{"compound": "elemental silicon (Si)", "system": "C_i", "lab value": "Si (Fd-3m): defect level above the valence band 0.27 eV (for C, interstitial C, donor), defect level above the valence band 1 eV (for C, acceptor (0/-), interstitial)", "method": "DFT-r2SCAN", "(+1/0) defect level above the top of the valence band [eV]": 0.13, "(0/-1) defect level above the top of the valence band [eV]": 0.70}